{"compound": "(100)-oriented TlHBr₂ surface", "space_group": "No. 140", "system": "thickness t = 7.3 Å", "method": "TASK", "E_vac − E_VBM [eV]": 6.63}
{"compound": "As₂O₃", "system": "isolated sheet", "method": "r2SCAN+rVV10", "E_vac − E_VBM [eV]": 6.32}
{"compound": "CsVCl6", "space_group": "F-43m", "system": "(110) surface, 17.7 Å film", "method": "PBEsol", "E_vac − E_VBM [eV]": 7.08}
{"compound": "(010)-oriented AuGaTe₃ surface", "space_group": "No. 2", "system": "thickness t = 12.8 Å", "method": "BLYP", "E_vac − E_VBM [eV]": 4.28}
{"compound": "(100)-oriented TlAlPo₂ surface", "space_group": "No. 140", "system": "thickness t = 8.6 Å", "method": "LDA", "E_vac − E_VBM [eV]": 5.23}
{"compound": "CdNiF₄", "system": "thin (010)-oriented layer, ~10 Å slab cut parallel to {110} of the tetragonal parent structure, with Br occupying the outermost F sites", "method": "r²SCAN", "E_vac − E_VBM [eV]": 5.62}
{"compound": "(101̄0)-oriented KRhTe₂ surface", "space_group": "No. 164", "system": "thickness t = 10.6 Å", "method": "PBEsol", "E_vac − E_VBM [eV]": 3.88}
{"compound": "(001)-oriented Ca₄O₃F₂ surface", "space_group": "No. 12", "system": "thickness t = 14.3 Å", "method": "HSE06", "E_vac − E_VBM [eV]": 6.07}
{"compound": "(010)-oriented MgCu₂SiSe₃Te surface", "space_group": "No. 8", "system": "thickness t = 4.1 Å", "method": "optPBE-vdW", "E_vac − E_VBM [eV]": 5.61}
{"compound": "(110)-oriented La₃AuS₆ surface", "space_group": "No. 2", "system": "thickness t = 14.2 Å", "method": "HISS+SOC", "remark": "doubtful: the cells may differ in a second way, such as a distortion that only some of them made, so their differences needn't come from the stated change", "E_vac − E_VBM [eV]": 6.42}
{"compound": "RbSnCl3", "space_group": "P21/m", "system": "(100) surface, 10.9 Å film", "method": "PBEsol", "E_vac − E_VBM [eV]": 5.97}
{"compound": "(001)-oriented Si surface", "space_group": "No. 11", "system": "d_slab = 15.7 Å, hydrogen termination", "method": "TASK", "E_vac − E_VBM [eV]": 4.29}